Crystal	System	Theory	Remark	Result
amorphous HfO2 with 6.7 OH per 100 Å² of surface	reaction O-H* + MoO2Cl2 → O-MoO2Cl* + HCl, 1.19 nm² cell, gas at 10 Pa	transition-state theory on optB88-vdW//r²SCAN+rVV10	r2SCAN+rVV10 missed its lab check on sticking probabilities; a lower path may exist; one patch of a glass that a learned potential made; with estimated vibrations	log10 of the net rate per site in s⁻¹ at 150 °C, ignoring competing reactions 4.2; log10 of the net rate per site in s⁻¹ at 250 °C, ignoring competing reactions 4.2; log10 of the net rate per site in s⁻¹ at 350 °C, ignoring competing reactions 4.2; log10 of the net rate per site in s⁻¹ at 450 °C, ignoring competing reactions 4.1
amorphous WO3 with 4.1 OH per nm² (a model of tungsten's native oxide)	reaction O-H* + MoO2Cl2 → O-MoO2Cl* + HCl at a full inhibitor layer of butanethiol (bound by BuSH + OH* → C4H9S* + H2O; 4.1 per nm²), less one molecule per cell,, 1.46 nm² cell, gas at 10 Pa	transition-state theory on rev-vdW-DF2//r²SCAN+rVV10	not checked against measurements; one patch of a glass that a learned potential made; with estimated vibrations	log10 of the net rate per site in s⁻¹ at 250 °C, ignoring competing reactions -5.2; log10 of the net rate per site in s⁻¹ at 400 °C, ignoring competing reactions -4.2; log10 of the net rate per site in s⁻¹ at 550 °C, ignoring competing reactions -3.6
clean Mo(110)	reaction MoO2Cl2 → MoOCl* + O* + Cl* (in which further bonds part too), 1.12 nm² cell, gas at 10 Pa	transition-state theory on optB88-vdW//r²SCAN+rVV10	r2SCAN+rVV10 missed its lab check on sticking probabilities; a higher saddle may lie on the way; a lower path may exist; a structure isn't fully relaxed; other bonds change too; the adsorbed molecule has a nearly broken bond; with estimated vibrations	log10 of the net rate per site in s⁻¹ at 150 °C, ignoring competing reactions 4.3; log10 of the net rate per site in s⁻¹ at 250 °C, ignoring competing reactions 4.2; log10 of the net rate per site in s⁻¹ at 350 °C, ignoring competing reactions 4.2; log10 of the net rate per site in s⁻¹ at 450 °C, ignoring competing reactions 4.1
amorphous SiO2 with 4.1 OH per 100 Å² of surface	reaction O-H* + Ru(PhEt)(Et-chd) → O-Ru(PhEt)(Et-chd·H)* (Ru(PhEt)(Et-chd) = (1-ethyl-1,4-cyclohexadiene)(ethylbenzene)ruthenium) at a full inhibitor layer of (dimethylamino)trimethylsilane (bound by SiMe3(NMe2) + H* → SiC3H9* + C2H7N; 2.8 per nm²), 1.45 nm² cell, gas at 10 Pa	transition-state theory on rev-vdW-DF2//r²SCAN+rVV10	not checked against measurements; a higher saddle may lie on the way; a spectator ligand has slipped on or left its metal; an unconfirmed saddle; crowded by its periodic images; one patch of a glass that a learned potential made; the product can fall back, so it assumes a further step that takes 1 s; the slab has a lower form; with estimated vibrations	log10 of the net rate per site in s⁻¹ at 150 °C, ignoring competing reactions -47.0; log10 of the net rate per site in s⁻¹ at 250 °C, ignoring competing reactions -41.2; log10 of the net rate per site in s⁻¹ at 350 °C, ignoring competing reactions -37.2
clean Ru(0001)	reaction Ru(tmm)(CO)3 → Ru(tmm)(CO)2* + CO* (Ru(tmm)(CO)3 = tricarbonyl(trimethylenemethane)ruthenium) at a full inhibitor layer of thiophene (bound by thiophene → C4H4S*; 2.5 per nm²), 1.57 nm² cell, gas at 10 Pa	transition-state theory on optB88-vdW//r²SCAN+rVV10	not checked against measurements; an unconfirmed saddle; the product can fall back, so it assumes a further step that takes 1 s; with estimated vibrations	log10 of the net rate per site in s⁻¹ at 150 °C, ignoring competing reactions 0.4; log10 of the net rate per site in s⁻¹ at 250 °C, ignoring competing reactions 0.0; log10 of the net rate per site in s⁻¹ at 350 °C, ignoring competing reactions -1.7
amorphous Si3N4 with surface densities of 4.3 NH2 and 4.3 NH per nm²	reaction [CHO2]* + HfCl4 → Cl* + [CHO2]HfCl3 at a full inhibitor layer of HCOOH (bound by HCOOH + NH2* → CHO2* + NH3; 4.3 per nm²), less one molecule per cell,, 1.16 nm² cell, gas at 10 Pa	transition-state theory on HSE06-D3(BJ)//r²SCAN+rVV10	not checked against measurements; an unconfirmed saddle; its edge-sharing tetrahedra may be unusually reactive; one patch of a glass that a learned potential made; the slab has a lower form; with estimated vibrations	log10 of the net rate per site in s⁻¹ at 150 °C, ignoring competing reactions -3.3; log10 of the net rate per site in s⁻¹ at 250 °C, ignoring competing reactions 0.6; log10 of the net rate per site in s⁻¹ at 350 °C, ignoring competing reactions 1.6
wurtzite CoO(0001) with 5.7 bridging OH per nm² (a model of cobalt's native oxide)	reaction [C4H9S]* + Ru(EtCp)2 → EtCp* + [C4H9S]Ru(EtCp) (Ru(EtCp)2 = bis(ethylcyclopentadienyl)ruthenium) at a full inhibitor layer of butanethiol (bound by BuSH + OH* → C4H9S* + H2O; 5.7 per nm²), less one molecule per cell,, 1.40 nm² cell, gas at 10 Pa	transition-state theory on HSE06-D3(BJ)//r²SCAN+rVV10	not checked against measurements; from a constrained structure, not a true saddle; the final products' energy is unknown; with estimated vibrations	log10 of the net rate per site in s⁻¹ at 150 °C, ignoring competing reactions -77.9; log10 of the net rate per site in s⁻¹ at 250 °C, ignoring competing reactions -63.2; log10 of the net rate per site in s⁻¹ at 350 °C, ignoring competing reactions -53.2
amorphous RuO2 film on Ru(0001) bearing 3.8 OH/nm² (model of the native oxide on Ru)	reaction MoCl5 → MoCl4* + Cl* at a full inhibitor layer of (dimethylamino)trimethylsilane (bound by SiMe3(NMe2) + H* → SiC3H9* + C2H7N; 2.5 per nm²), less one molecule per cell,, 1.57 nm² cell, gas at 10 Pa	transition-state theory on rev-vdW-DF2//r²SCAN+rVV10	not checked against measurements; its electronic state is in doubt; one patch of a glass that a learned potential made; the product can fall back, so it assumes a further step that takes 1 s; with estimated vibrations	log10 of the net rate per site in s⁻¹ at 250 °C, ignoring competing reactions -3.2; log10 of the net rate per site in s⁻¹ at 400 °C, ignoring competing reactions -5.6; log10 of the net rate per site in s⁻¹ at 550 °C, ignoring competing reactions -7.2
Si(110), with one H on each top Si atom	reaction B2H6 → B2H5* + H* (opening one of the surface's Si-Si bonds), 1.25 nm² cell, gas at 10 Pa	transition-state theory on optB88-vdW//r²SCAN+rVV10	r2SCAN+rVV10 missed its lab check on sticking probabilities; with estimated vibrations	log10 of the net rate per site in s⁻¹ at 150 °C, ignoring competing reactions -27.2; log10 of the net rate per site in s⁻¹ at 250 °C, ignoring competing reactions -21.7; log10 of the net rate per site in s⁻¹ at 350 °C, ignoring competing reactions -17.9; log10 of the net rate per site in s⁻¹ at 450 °C, ignoring competing reactions -15.2
bare TiN(100)	reaction HfCp(NMe2)3 → C11H22HfN3* + H* (by C-H scission, with the H going to the surface's N; HfCp(NMe2)3 = (cyclopentadienyl)tris(dimethylamido)hafnium), 1.16 nm² cell, gas at 10 Pa	transition-state theory on r²SCAN+rVV10	this method missed its lab check on sticking probabilities; crowded by its periodic images; the product can fall back, so it assumes a further step that takes 1 s; with estimated vibrations	log10 of the net rate per site in s⁻¹ at 150 °C, ignoring competing reactions -11.7; log10 of the net rate per site in s⁻¹ at 250 °C, ignoring competing reactions -9.8; log10 of the net rate per site in s⁻¹ at 350 °C, ignoring competing reactions -11.0; log10 of the net rate per site in s⁻¹ at 450 °C, ignoring competing reactions -12.2
bare C54 TiSi2(001) surface	reaction Ru(EtCp)(NC4H4) → Ru(EtCp)* + NC4H4* (Ru(EtCp)(NC4H4) = (ethylcyclopentadienyl)(pyrrolyl)ruthenium), 1.57 nm² cell, gas at 10 Pa	transition-state theory on rev-vdW-DF2//r²SCAN+rVV10	this method missed its lab check on sticking probabilities; a higher saddle may lie on the way; the adsorbed molecule has a nearly broken bond; the product can fall back, so it assumes a further step that takes 1 s; the slab has a lower form	log10 of the net rate per site in s⁻¹ at 150 °C, ignoring competing reactions -2.4; log10 of the net rate per site in s⁻¹ at 250 °C, ignoring competing reactions -1.9; log10 of the net rate per site in s⁻¹ at 350 °C, ignoring competing reactions -1.5; log10 of the net rate per site in s⁻¹ at 450 °C, ignoring competing reactions -1.2
hydroxylated (-111) surface of monoclinic ZrO2, with 4.5 bridging OH groups per nm²	reaction C5H7O2* + H2 → Hacac + H* at a full inhibitor layer of acetylacetone (enol) (bound by Hacac + OH* → C5H7O2* + H2O; 3.0 per nm²), 1.33 nm² cell, gas at 10 Pa	transition-state theory on ωB97M-V//r²SCAN+rVV10	r2SCAN+rVV10 missed its lab check on layers' densities and losses; the loss may only thin the layer	log10 of the net rate per site in s⁻¹ at 150 °C, ignoring competing reactions -26.0; log10 of the net rate per site in s⁻¹ at 250 °C, ignoring competing reactions -19.7; log10 of the net rate per site in s⁻¹ at 350 °C, ignoring competing reactions -15.8; log10 of the net rate per site in s⁻¹ at 450 °C, ignoring competing reactions -13.2